formula & system & functional & remark & shortest bond from adsorbate Si to surface Ir [Å] & shortest bond from adsorbate Si to surface Si [Å] & shortest bond from adsorbate H to surface Si [Å] & longest Si-H bond length within the adsorbate [Å] & longest Si-Si bond length within the adsorbate [Å] \\
\hline
SiH3SiHSiH3 adsorbed on Si-terminated IrSi(011) (axes b < a < c) precovered with 2.5 CH2CHCH2 per nm² & 1.57 nm² cell & rev-vdW-DF2 & the layer rearranges into a higher form than its reference, and a lower one may exist; an adsorbate has partly split & 2.34 & 2.51 & 1.70 & 1.67 & 2.73 \\